DFT results

CH3CH2OH* → CH3CH2O* + H* on Mo(110) precovered with 3.6 PF3/nm² (surface cell area 1.12 nm²) was studied in optB88-vdW//rev-vdW-DF2 (remark: the same calculation in rev-vdW-DF2 missed its lab check on clean surfaces' barriers; any barrier to entering the layer is left out), where its apparent activation energy relative to the gas-phase reactant equals -1.03 eV.
Substitutional In on the Hf site in polar orthorhombic hafnium oxide in Pca21, No. 29 (spin-1 center in the +1 charge state, symmetry close to C1) was studied in HSE06 (remark: a lower, rearranged state exists; the electron may be partly the host's own), where its summed spin population Σρ(Hf) equals -0.07 electrons, its summed spin population Σρ(In) equals 0.00 electrons and its summed spin population Σρ(O) equals 2.07 electrons.
Within HSE06 on r2SCAN geometries, SiC (silicon carbide) in P63mc, No. 186 (B4 structure, fully relaxed (pure) shear in the (0001)[2-1-10] system) (remark: the same calculation in r2SCAN missed its lab check) is found to have a τ_ideal (est. at r2SCAN γ_peak) of 35.1 GPa.
Within rev-vdW-DF2, the reaction Hf(NH3)F3* → HfF3* + NH3* on Hf/N-terminated HfN(100) (remark: this method missed its lab check) is found to have an Ea from the adsorbed reactant of 0.60 eV.
Within rev-vdW-DF2, SiHCl3* → SiCl3* + H* on Si-terminated RhSi(011) (MnP type, b < a < c) with 10.1 F nm⁻² preadsorbed (surface cell area 1.58 nm²) (remark: this method missed its lab check on clean surfaces' barriers; the layer has a lower arrangement that the search missed; the surface itself rearranges; counts from the reactant's rearranged layer; the top may be too high, as its layer is in a higher form than the reactant's; may include a further rebuilding of the surface; it binds differently on the clean surface) is found to have a transition-state destabilisation relative to the clean surface, both energies referenced to the gas (positive = less stable) of 0.71 eV.
polar o-Hf0.5Zr0.5O2 with 3.12% of the cations replaced by Sr and 1.56% of the O sites left vacant as compensation (coherent with the (111) plane of the polar phase at -2% biaxial strain, in its own most stable orientation, one SQS supercell (Zr16Hf15SrO63)) was studied in LDA (remark: not checked against measurements), where its shortest edge length of the pseudo-cubic unit cell equals 4.970 angstrom, its intermediate pseudocubic lattice parameter equals 5.004 angstrom and its length of the longest pseudocubic cell edge equals 5.163 angstrom.
Within harmonic transition-state theory on optB88-vdW//rev-vdW-DF2, the reaction AlH(CH3)2* → Al(CH3)2* + H* on Al/Ni-terminated NiAl(110) precovered with 2.4 (Cp) per nm² (1.64 nm² cell) (remark: the same calculation in rev-vdW-DF2 missed its lab check on clean surfaces' barriers; the layer rearranges into a higher form than its reference, and a lower one may exist; the search may have missed a lower arrangement of the layer; any barrier to entering the layer is left out) is found to have a log₁₀ of the reaction probability per gas-surface collision at 300 °C, without blocking by the layer of 0.0.
Within HISS, a defect pair of Sn at a substitutional site and H at an interstitial site in diamond (carbon) (N↑ − N↓ equivalent to 1 μB at q = 0 and 0 μB at q = -1) (remark: the pair isn't bound at some charges; such barriers missed their lab check, and real ones can be far lower) is found to have a Marcus activation energy for electron capture by the defect in charge state 0 of 1.39 eV.